Computed values

We ran PET-MAD, by classical dynamics on NbZr$_3$C$_4$ in R$\bar{3}$m, rhombohedral (temperature: 1600) and found that its mean linear thermal expansion from 300 K to 1600 K in dynamics under a universal potential is 7.9 10⁻⁶/K.

When orthorhombic perovskite GaGdO$_3$ (temperature: 1600) is calculated with PET-OMat, by classical dynamics, the mean linear thermal expansion from 300 K to 1600 K in dynamics under a universal potential is 15.3 10⁻⁶/K.